| Formula | Symmetry | System | Method | Isotropic hyperfine parameter a for ¹⁷O [MHz] | Electron–nuclear dipolar coupling constant T for ¹⁷O (A∥ = A_iso + 2T) [MHz] | Nuclear quadrupole coupling constant of ¹⁷O [MHz] | ∫(ρ↑ − ρ↓) dV over the atom's Voronoi cell [electrons] |
|---|---|---|---|---|---|---|---|
| alpha-quartz SiO2 | P3221, no. 154 | Ag_Si center, charge -2, spin 1/2, about C2 symmetry, nucleus: O with 2 Si at 1.62 to 1.65 Å, 4.43 Å from the atom with the most spin, mean of 2 alike | DD-PBE0 on HSE06 geometries | -1.92 | -1.42 | -4.89 | 0.007 |